Simulation summary

substitutional Mn on the Si site at the (112)[1-10] symmetric tilt grain boundary of C11b MoSi2, boundary loaded with 1.22 solute atoms per nm² by r2SCAN (remark: not checked against measurements) → segregation energy from the same sort of site in bulk MoSi2 (negative if bound) (most stable site) -0.67 eV